{"compound": "K3CaHP2O8(100) slab", "space_group": "No. 12", "system": "terminated by O over K", "method": "r²SCAN", "occupied surface-state level above the bulk VBM [eV]": 0.92, "empty surface state depth below E_C [eV]": 0.76, "direction-averaged surface stress (tensile positive) [N/m]": 0.0}
{"compound": "SnGeTe2", "space_group": "No. 160", "system": "point defect As_Ge, at the chemical potential limit most favorable to the defect", "method": "r2SCAN+rVV10 with HSE06 band edges", "remark": "further charges may be stable", "defect formation energy ΔH_D,q (q = +1, E_F = E_V) [eV]": 0.61, "defect formation energy ΔH_D,q (q = 0, E_F = E_V) [eV]": 0.83, "defect formation energy ΔH_D,q (q = -1, E_F = E_V) [eV]": 0.86}
{"compound": "CdCN2 (cadmium carbodiimide)", "space_group": "No. 166", "system": "point defect N_Cd, chemical potentials set by the host's decomposition products", "method": "r2SCAN with HSE06 band edges", "energy of defect formation with the Fermi level at the gap centre [eV]": 3.38}
{"compound": "monoclinic zirconium oxide", "space_group": "No. 14", "system": "nearest-neighbor Mg_Zr–Ca_Zr pair", "method": "HSE06", "remark": "the host may rearrange around Ca_Zr–Mg_Zr(0); the host may rearrange around Ca_Zr(0)", "E_b (neutral pair from neutral constituents, positive means attraction) [eV]": 0.85}